When YSc2N3(100) (P4/nmm, No. 129) (6.5-Å-thick slab) is calculated with HSE06, the calculated E_gap is 1.76 eV.
When Te on the Se site in Zr5Pb3Se (P63/mcm, No. 193) (substitution level 1/4) is calculated with PBEsol, the substitution energy E_sub is 1.64 eV.
We ran PBEsol on Ag2CdSnTe3Se (Cm, No. 8) and found that its volume per atom is 31.2 A^3/atom.
When a neutral Au interstitial in Au2Zn3Sn2 (P63/mmc) (42-atom cell, from the pure elements) is calculated with SevenNet-l3i5 (machine-learned potential) (remark: doubtful: a label or description may not fit the structure that was computed), the formation energy is 0.32 eV.
When ZrTa2NbN4(110) (P4mm, No. 99) (4.4-Å-thick slab) is calculated with r2SCAN+D3(BJ)-ATM+SOC, the WF is 2.89 eV.
When Na2TlNbO4(100) (I-42m, No. 121) (5.9-Å-thick slab) is calculated with PBEsol, the average nearest-neighbor distance ⟨dNN⟩ is 2.043 Å, the geometric slab thickness excluding atomic radii is 4.798 Å and the closest atom–atom distance is 1.815 Å.
We ran OFR2 on a neutral N vacancy (site 3 of 4) in Zr7TiN8 (P4/mmm) (32-atom cell, from the pure elements) (remark: doubtful: it includes the strain energy of another functional's geometry) and found that its formation energy is 3.39 eV.
When Cl on the S site (site 1 of 8) in BeCdZn2S4 (Cm, No. 8) (substitution level 1/16) is calculated with TM (remark: doubtful: it includes the strain energy of another functional's geometry), the substitution energy E_sub is 0.97 eV.